Calculated properties

DFT-r2SCAN predicts that Cr on Al's site in rhombohedral LaAlO3 [R-3c] (in its lowest form at each charge) (remark: rough, as the host's stress is far from linear; not checked against measurements) has a linear pressure coefficient of ε(+2/+1) − E$_{VBM}$ of 3 meV/GPa and a pressure derivative of the (+2/+1) level depth below the conduction-band minimum of -9 meV/GPa.